Computed values

Formula & Case & Method & Shortest Ta-Pt bond length between adsorbate and surface [Å] & Shortest N-Pt bond length between adsorbate and surface [Å] & Maximum adsorption-induced Ta–N bond length change [Å] & Maximum adsorption-induced C–N bond length change [Å] & Maximum adsorption-induced C–H bond length change [Å] \\
\hline
Ta(NtBu)(NEt2)3 adsorbed on bare Pt(111) & molecular adsorption, coverage 0.60 nm⁻² & r2SCAN+rVV10 & 2.77 & 2.10 & 0.353 & 0.028 & 0.015 \\